Within r²SCAN+rVV10, SiTeSe (space group P42/nmc) is found to have a magnetization M of 0.0 μ_B/atom. Within r²SCAN, MgGeP2 (space group I-42d) is found to have a magnetization M of 0.0 μ_B/atom. RuB (space group P-6m2) was studied in r²SCAN, where its magnetization M equals 0.0 μ_B/atom. Within r²SCAN+rVV10, TiP3N6 (space group C2) is found to have a magnetization M of 0.1 μ_B/atom. Within r²SCAN+rVV10, Mn2CrSbS6 (space group C2/c) (remark: the magnetic order is undecided) is found to have a magnetization M of 0.7 μ_B/atom. Within r²SCAN+D4, MoO2I2 (space group C2/c) is found to have a magnetization M of 0.0 μ_B/atom. Within r²SCAN, Zn3Mo2O9 (space group P21/m) is found to have a magnetization M of 0.0 μ_B/atom. Within r²SCAN+U, HgNi3XeO8 (space group R-3m) is found to have a magnetization M of 0.0 μ_B/atom. Within r²SCAN+rVV10, Ag4Se (space group P21) is found to have a magnetization M of 0.0 μ_B/atom. CoMnN2 (space group P-4m2) was studied in GGA-PBEsol, where its magnetization M equals 0.0 μ_B/atom. Ga2RuO6 (space group P42/mnm) was studied in r²SCAN (remark: the magnetic order is undecided), where its magnetization M equals 0.2 μ_B/atom. Fe4Ga2O9 (space group C2/m) was studied in r²SCAN, where its magnetization M equals 0.0 μ_B/atom.